With DFT (r2SCAN), we obtain for the (105) surface of CaFe2As2 (I4/mmm) an E_surf of 0.69 J m⁻².